DFT results

Q: What does transition-state theory on rev-vdW-DF2 on r2SCAN+rVV10 geometries give for one H2O molecule in a-SiO2 (remark: the same calculation in r2SCAN+rVV10 missed its lab check on average over such films; a learned potential made the glass; may hold only below about 10^5 Pa; uncertain by an order of magnitude or more; a real film may be far more permeable; in some cells what the saddle joins is unconfirmed, or the barrier is only a lower bound for its path, or the gas only turns or shifts at the saddle, or one of the path's saddles is unconfirmed, so the barrier may be too low, or the top is approximate, as no saddle converged, or a lower path may be missing)?
A: The log10 permeability in mol/(m s Pa) at 25 °C (dilute-gas limit, median of 5 cells) is -20.5.